Computed values

crystal, symmetry, functional, R(450 nm) [%], R(550 nm) [%], R(633 nm) [%], R(650 nm) [%]
Cu4ScSe4, I-42m, r2SCAN meta-GGA, 33, 24, 21, 20
Ag1 Cu3, P2_1/m, r2SCAN meta-GGA, 56, 67, 75, 78
Ag1 Au3 Zn5, P6_3/mcm, r2SCAN meta-GGA, 75, 78, 80, 80
B2 Ca2 Rh5 Ti1, P4/mbm, r2SCAN meta-GGA, 48, 48, 46, 46
Pd9 Pt1 Ti2, P4/mmm, r2SCAN meta-GGA, 63, 65, 66, 66
Au1 La2 Rh1 Zn1, P2_1/m, r2SCAN meta-GGA, 49, 49, 52, 53
Co1 Ni5 Zn4, P4/mmm, r2SCAN meta-GGA, 52, 61, 65, 66
TaNi4Ga, C2/m, r2SCAN meta-GGA, 50, 48, 48, 48
Ga1 La2 Pt3, Fmmm, r2SCAN meta-GGA, 46, 43, 46, 47
Co1 Ni2 Rh1, I-4m2, r2SCAN meta-GGA, 68, 68, 69, 69
TiPtAu, P4/nmm, r2SCAN meta-GGA, 52, 53, 51, 51
Co3 Cr2 Ni3, Pmmm, r2SCAN meta-GGA, 66, 70, 69, 68
Fe1 Nb1 Sn1, F-43m, r2SCAN meta-GGA, 50, 48, 49, 50
Zr6C5, C2/c, r2SCAN meta-GGA, 44, 44, 42, 42
Cu1 Ni4 Sb3 Y2, P-4m2, r2SCAN meta-GGA, 39, 40, 45, 46
Au2 Si4 Y3, C2/m, r2SCAN meta-GGA, 44, 48, 49, 49
B4 Mg1 Mn1, P6/mmm, r2SCAN meta-GGA, 46, 41, 37, 38
Nb1 Pd6 Zn1, P4/mmm, r2SCAN meta-GGA, 64, 64, 61, 60
CrMnCoSi, F-43m, r2SCAN meta-GGA, 53, 47, 44, 44
Sn4SbTe3, I4/mmm, r2SCAN+rVV10, 75, 72, 75, 75
As2 Sc3 Te1, P6_3/mmc, r2SCAN meta-GGA, 38, 34, 33, 33
Al3 Ir1 Zr2, R-3m, r2SCAN meta-GGA, 49, 57, 61, 60
Al3 Co1 Ge2 Zr3, P-62m, r2SCAN meta-GGA, 49, 49, 53, 54
B1 Br5 La4, C2/m, r2SCAN+rVV10, 15, 18, 17, 17